Bi6NiCl in C2/m
functional: r²SCAN+rVV10
highest plasma frequency: 3.83 eV
ratio of the highest to the middle plasma frequency: 3.0

Ca2InN in Cmcm
functional: r²SCAN+rVV10
highest plasma frequency: 3.96 eV
ratio of the highest to the middle plasma frequency: 1.4

ZrSc in Pmma
functional: r²SCAN+rVV10
highest plasma frequency: 3.67 eV
ratio of the highest to the middle plasma frequency: 1.2

Ru2Lu7Te2 in Imm2
functional: r²SCAN+rVV10
highest plasma frequency: 1.88 eV
ratio of the highest to the middle plasma frequency: 1.1

Sr3Li2Ge3 in Cmcm
functional: r²SCAN+rVV10
highest plasma frequency: 2.91 eV
ratio of the highest to the middle plasma frequency: 1.2

Th2PdTe6 in C2/m
functional: r²SCAN+rVV10
highest plasma frequency: 4.16 eV
ratio of the highest to the middle plasma frequency: 4.3

Mo3BaTe3 in P63/m
functional: r²SCAN+rVV10
highest plasma frequency: 3.97 eV
ratio of the highest to the middle plasma frequency: 5.0

MoP2 in C2/m
functional: r²SCAN+rVV10
highest plasma frequency: 3.70 eV
ratio of the highest to the middle plasma frequency: 1.9

Sr3GeN in Cmcm
functional: r²SCAN+rVV10
highest plasma frequency: 4.20 eV
ratio of the highest to the middle plasma frequency: 11.3

Zr3O in P6322
functional: r²SCAN+rVV10
highest plasma frequency: 3.25 eV
ratio of the highest to the middle plasma frequency: 1.7

InZr5Sb2 in I4/mcm
functional: r²SCAN+rVV10
highest plasma frequency: 3.85 eV
ratio of the highest to the middle plasma frequency: 2.3

ZrLaOS2 in Pnma
functional: r²SCAN+rVV10
highest plasma frequency: 2.81 eV
ratio of the highest to the middle plasma frequency: 6.8

Sc3NiC4 in Immm
functional: r²SCAN+rVV10
highest plasma frequency: 3.35 eV
ratio of the highest to the middle plasma frequency: 1.3

Y5GeSi2 in Cmcm
functional: r²SCAN+rVV10
highest plasma frequency: 1.73 eV
ratio of the highest to the middle plasma frequency: 1.0

Bi6NiI in C2/m
functional: r²SCAN+rVV10
highest plasma frequency: 3.53 eV
ratio of the highest to the middle plasma frequency: 2.9

VP2 in C2/m
functional: r²SCAN+rVV10
highest plasma frequency: 1.57 eV
ratio of the highest to the middle plasma frequency: 1.7

Bi6NiBr in Cm
functional: r²SCAN+rVV10
highest plasma frequency: 3.52 eV
ratio of the highest to the middle plasma frequency: 3.6

PdTaTe5 in Cmcm
functional: r²SCAN+rVV10
highest plasma frequency: 4.51 eV
ratio of the highest to the middle plasma frequency: 1.2

ZrSb in Cmcm
functional: r²SCAN+rVV10
highest plasma frequency: 2.10 eV
ratio of the highest to the middle plasma frequency: 1.0

PtK2H5 in P4/mmm
functional: r²SCAN+rVV10
highest plasma frequency: 5.75 eV
ratio of the highest to the middle plasma frequency: 4.0

Bi2PbAgNa4 in Pm
functional: r²SCAN+rVV10
highest plasma frequency: 3.29 eV
ratio of the highest to the middle plasma frequency: 2.9

ThAl in Cmcm
functional: r²SCAN+rVV10
highest plasma frequency: 4.70 eV
ratio of the highest to the middle plasma frequency: 1.5

La5Ge3 in P63/mcm
functional: r²SCAN+rVV10
highest plasma frequency: 1.98 eV
ratio of the highest to the middle plasma frequency: 1.2

Ir3ScB4 in P63/m
functional: r²SCAN+rVV10
highest plasma frequency: 2.29 eV
ratio of the highest to the middle plasma frequency: 1.3

NiYC2 in Amm2
functional: r²SCAN+rVV10
highest plasma frequency: 4.59 eV
ratio of the highest to the middle plasma frequency: 1.8

Sn2FeZr5 in I4/mcm
functional: r²SCAN+rVV10
highest plasma frequency: 3.85 eV
ratio of the highest to the middle plasma frequency: 2.4

MgLa2Si2 in P4/mbm
functional: r²SCAN+rVV10
highest plasma frequency: 2.46 eV
ratio of the highest to the middle plasma frequency: 1.1

Y3Ge3Br2 in C2/m
functional: r²SCAN+rVV10
highest plasma frequency: 2.72 eV
ratio of the highest to the middle plasma frequency: 1.4

TaCsTe3 in P63/mmc
functional: r²SCAN+rVV10
highest plasma frequency: 1.15 eV
ratio of the highest to the middle plasma frequency: 1.1

NbWO3Cl4 in Cm
functional: r²SCAN+rVV10
highest plasma frequency: 1.05 eV
ratio of the highest to the middle plasma frequency: 1.9

Mo3Rb2As3 in P-6m2
functional: r²SCAN+rVV10
highest plasma frequency: 2.56 eV
ratio of the highest to the middle plasma frequency: 3.9

Ir2Os2NdB4 in P-4
functional: r²SCAN+rVV10
highest plasma frequency: 3.78 eV
ratio of the highest to the middle plasma frequency: 3.1